First-principles data

Calculations on gaseous RhBr2 (name: rhodium dibromide) with ωB97X-D3(BJ) yield a zero-point energy EZP of 0.040 eV. Calculations on gaseous Al(SiMe3)Cl⁻ (singlet, anion of: chloro(trimethylsilyl)aluminium) with ωB97X-D3(BJ) yield a zero-point energy EZP of 3.046 eV. Calculations on gaseous SiH3(OMe) (name: methoxysilane) with ωB97X-D3(BJ) yield a zero-point energy EZP of 1.843 eV. Calculations on gaseous MoO2Cl(OH) (name: chloro(hydroxo)dioxomolybdenum) with ωB97X-D3(BJ) yield a zero-point energy EZP of 0.589 eV, a smallest harmonic wavenumber of 164 cm^-1 and a highest ν_harm of 3890 cm^-1. With ωB97X-D3(BJ), we obtain for gaseous IrFCl⁻ (triplet, anion of: chlorofluoroiridium) a zero-point energy EZP of 0.070 eV. With ωB97X-D3(BJ), we obtain for gaseous C5Me5H⁺ (doublet, cation of: pentamethylcyclopentadiene) a zero-point energy EZP of 6.342 eV. Calculations on gaseous SnMe3(NMe2)⁺ (doublet, cation of: (dimethylamido)trimethyltin) with ωB97X-D3(BJ) yield a zero-point energy EZP of 5.171 eV. Calculations on gaseous MoSCl3⁻ (triplet, anion of: trichlorosulfidomolybdenum) with ωB97X-D3(BJ) yield a zero-point energy EZP of 0.135 eV, a smallest harmonic wavenumber of 64 cm^-1 and a highest ν_harm of 560 cm^-1. Calculations on gaseous SeOCl2⁻ (doublet, anion of: dichlorooxoselenium) with ωB97X-D3(BJ) yield a zero-point energy EZP of 0.117 eV. Calculations on gaseous nHexNH2 (name: hexylamine) with ωB97X-D3(BJ) yield a zero-point energy EZP of 5.668 eV. With ωB97X-D3(BJ), we obtain for gaseous Ru(C6H6)(cod)⁺ (doublet, cation of: (benzene)(1,5-cyclooctadiene)ruthenium) a zero-point energy EZP of 7.877 eV. With ωB97X-D3(BJ), we obtain for gaseous MoO2(OiPr) (name: isopropoxodioxomolybdenum) a zero-point energy EZP of 2.857 eV. Calculations on gaseous SiH2(OEt)⁺ (singlet, cation of: ethoxodihydridosilicon) with ωB97X-D3(BJ) yield a zero-point energy EZP of 2.399 eV. With ωB97X-D3(BJ), we obtain for gaseous In(EtCp)Me2⁻ (doublet, rearranged, anion of: (ethylcyclopentadienyl)dimethylindium) a zero-point energy EZP of 5.677 eV. With ωB97X-D3(BJ), we obtain for gaseous ZrCl4(thf)⁺ (doublet, cation of: tetrachloro(tetrahydrofuran)zirconium) a zero-point energy EZP of 3.403 eV. With ωB97X-D3(BJ), we obtain for gaseous Bi(vinyl)2⁺ (singlet, cation of: divinylbismuth) a zero-point energy EZP of 2.291 eV. Calculations on gaseous GaOI (name: iodooxogallium) with ωB97X-D3(BJ) yield a zero-point energy EZP of 0.095 eV. Calculations on gaseous LuF3⁺ (doublet, cation of: lutetium trifluoride) with ωB97X-D3(BJ) yield a zero-point energy EZP of 0.131 eV. Calculations on gaseous SeCl(SMe)⁺ (doublet, cation of: chloro(methanethiolato)selenium) with ωB97X-D3(BJ) yield a zero-point energy EZP of 1.113 eV, a smallest harmonic wavenumber of 64 cm^-1 and a highest ν_harm of 3198 cm^-1. With ωB97X-D3(BJ), we obtain for gaseous Mn2(CO)10⁺ (doublet, rearranged, cation of: dimanganese decacarbonyl) a zero-point energy EZP of 2.369 eV. Calculations on gaseous SnCl2(NCMe) (name: (acetonitrile)dichlorotin) with ωB97X-D3(BJ) yield a zero-point energy EZP of 1.322 eV. With ωB97X-D3(BJ), we obtain for gaseous RuCl2(CO)⁺ (quartet, cation of: carbonyldichlororuthenium) (remark: a ground state's spin is unsure) a zero-point energy EZP of 0.293 eV, a smallest harmonic wavenumber of 69 cm^-1 and a highest ν_harm of 2322 cm^-1. With ωB97X-D3(BJ), we obtain for gaseous Hf(OH)2⁺ (doublet, cation of: dihydroxohafnium) a zero-point energy EZP of 0.711 eV, a smallest harmonic wavenumber of 163 cm^-1 and a highest ν_harm of 3916 cm^-1. Calculations on gaseous SiMe2Br⁺ (singlet, cation of: bromodimethylsilicon) with ωB97X-D3(BJ) yield a zero-point energy EZP of 2.035 eV. Calculations on gaseous NbOCl2⁻ (triplet, anion of: dichlorooxoniobium) with ωB97X-D3(BJ) (remark: a ground state's spin is unsure) yield a zero-point energy EZP of 0.124 eV. Calculations on gaseous Sn(NH2)2⁺ (doublet, cation of: diamidotin) with ωB97X-D3(BJ) yield a zero-point energy EZP of 1.308 eV, a smallest harmonic wavenumber of 44 cm^-1 and a highest ν_harm of 3680 cm^-1. With ωB97X-D3(BJ), we obtain for gaseous Zr(OtBu)2 (name: bis(tert-butoxo)zirconium) a zero-point energy EZP of 6.865 eV.